First-principles data

[LDA] NbSSe, freestanding sheet, isotropic in-plane strain of -3% (remark: doubtful): work function Φ = 5.73 eV
[PET-OMat-S (machine-learned potential)] ordered SnSe0.5Te0.5 (R-3m), under 1.5 GPa pressure (remark: without LO-TO splitting): top zone-centre optical mode = 124 1/cm
[PBE] TiSi2O6 (C2): calculated direct band gap = 4.195 eV
[GW (G0W0 from PBE)] ordered Hf0.5Ti0.5O2 (I-4m2), under biaxial strain of -1% in the (001) plane: calculated direct band gap = 4.381 eV